Computed values

* AlBN2 (space group Pmm2): r2SCAN+D3(BJ) longest B–X distance (X = first-shell neighbor) 1.549 Å
* Ba2TiMoO6 (space group Fm-3m): PBEsol ρ_calc 6.692 g/cm3, avg. NN distance r_NN 2.160 Å, unit-cell edge length a 7.993 Å, mean bond length between the Ba site and its 12 nearest neighbours 2.826 Å
* PtAl4 (space group Ccce): PBE computed electronic band gap 0.0 eV
* V2Ni2O3F9 (space group C2): PBE+U average volume per atom 14 Å³ per atom
* ordered Na0.5Li0.5SbF6 (space group R-3m): PET-MAD-S 1.6+D3(BJ) (machine-learned potential) ΔH_f -2.7 eV atom⁻¹
* CrWN2 (space group P-6m2), -1.5% biaxial (0001) strain at constant perpendicular cell length: PET-OMat-S (machine-learned potential) energy relative to the unstrained structure 8.189 meV/atom, mean in-plane stress σ_∥ (positive = tensile) -9.149 GPa
* MgIn2HfO6 (space group P-3m1), +0.75% [11-20] uniaxial strain: r2SCAN lowest ω_opt(Γ) (< 0 if imaginary) 66.45 cm-1, average high-frequency dielectric constant 4.349, long-wavelength refractive index n_∞ averaged over polarisation directions 2.085
* MgFeF4 (space group Cmmm), under uniaxial strain of -2.25% in the [001] direction, other dimensions fixed: PBE magnetization M 0.7 μB per atom
* B31 nickel monosilicide: rSCAN N(E) within ~0.2 eV of E_F 0.272 states/eV per atom
* LaIn2N3 (space group P-3m1): PBEsol CBM effective mass 0.14 m0
* ordered Hf0.5Zr0.5Si (space group P2_1/m), (001) biaxial strain, ε = +1%: CHGNet 0.3.0 (machine-learned potential) energy relative to the unstrained structure 1.367 meV/atom, mean in-plane stress σ_∥ (positive = tensile) 1.167 GPa
* NiNb2S5 (space group Cmcm): PBE+D3(BJ) unit-cell edge length a 3.351 Å, b-axis lattice constant 11.88 Å, c lattice constant 15.03 Å, ρ_calc 4.494 g/cm3, avg. NN distance r_NN 2.333 Å, shortest Nb–X distance (X in the first shell) 2.435 Å
* RuNi2Si6 (space group Immm): optB86b-vdW N(E) within ~0.2 eV of E_F 0.242 states/eV per atom
* Li8VO6 (space group R-3), (0001) biaxial strain, ε = -1%: PBE lattice strain perpendicular to the (0001) planes 0.660 %
* ordered ZnS0.5Se0.5 (space group P3m1), (0001) biaxial strain, ε = -1%: PET-OMat-S (machine-learned potential) energy relative to the unstrained structure 1.808 meV/atom, mean in-plane stress σ_∥ (positive = tensile) -1.342 GPa
* ordered AlAs0.8Sb0.2 (space group R3m), -0.8% [0001] uniaxial strain: PBEsol unit-cell edge length a 4.092 Å, c lattice constant 49.70 Å, ρ_calc 3.845 g/cm3, avg. NN distance r_NN 2.469 Å, shortest As–X distance (X in the first shell) 2.449 Å, longest As–X distance (X = first-shell neighbor) 2.485 Å
* Mg3B5C (space group Amm2): r2SCAN (remark: doubtful: it includes the strain energy of another functional's geometry) ΔH_f -0.2 eV atom⁻¹
* FeCo6 (space group R-3m), (0001) biaxial strain, ε = -0.75%: PBEsol lattice strain perpendicular to the (0001) planes 0.408 %
* ThHg2 (space group P6_3/mmc): r2SCAN lowest ω_opt(Γ) (< 0 if imaginary) 57.80 cm-1
* ReIrCu2N6 (space group R-3): optB88-vdW N(E) within ~0.2 eV of E_F 0.610 states/eV per atom
* Ti2W2AlC3 (space group P3m1), +2% [0001] uniaxial strain: revPBE N(E) within ~0.4 eV of E_F 0.296 states/eV per atom
* GeHg2SnO5 (space group P3m1), pressurized to 4.5 GPa: r2SCAN+D3(BJ) volume change -7.550 %
* WMoSi (space group P3m1): PET-OMat-S (machine-learned potential) lowest ω_opt(Γ) (< 0 if imaginary) 63.55 cm-1
* ordered AlP0.5As0.5 (space group R3m), in the Ga2PAs lattice: B3LYP computed E_g^dir 3.582 eV